DFT results

crystal; space group; method; result
InCuHf2; P4/mmm, tetragonal; r²SCAN; "interband ε2 (3 eV) 13; interband ε2 (5 eV) 8.9"
Mg4RuPtSi2; P-6m2; r²SCAN; "interband ε2 (3 eV) 12; interband ε2 (5 eV) 8.8"
ZnPtPdZr; F-43m, cubic; r²SCAN; "interband ε2 (0.5 eV) 94; interband ε2 (0.75 eV) 104; interband ε2 (1 eV) 32; interband ε2 (1.25 eV) 11; interband ε2 (1.5 eV) 6.4; interband ε2 (2 eV) 7.9"
CsCl-type AgSc; -; r²SCAN; "interband ε2 (3 eV) 7.9; interband ε2 (5 eV) 5.4"